[HSE] 4H-SiC, Ti-for-Si substitution, 4H polytype, charge -1, spin 1/2, on the quasi-cubic site of Si, about C1 symmetry, nucleus: Si with 4 C at 1.84 to 1.91 Å, 3.02 Å from the atom with the most spin (remark: not fully relaxed; sensitive to the k-mesh): net spin on the atom (in its Voronoi cell) = 0.009 electrons, net s spin on the atom (in its PAW sphere) = 0.004 electrons, net p spin on the atom (in its PAW sphere) = 0.002 electrons, net d spin on the atom (in its PAW sphere) = 0.002 electrons
[DD-PBE0 on HSE06 geometries] diamond cubic Si (space group Fd-3m), Pt on Si's site next to interstitial F, charge 0, spin 1/2, about Cs symmetry, nucleus: Si with 4 Si at 2.36 Å, 5.93 Å from the atom with the most spin, mean of 2 alike (remark: sensitive to the k-mesh): net spin on the atom (in its Voronoi cell) = 0.034 electrons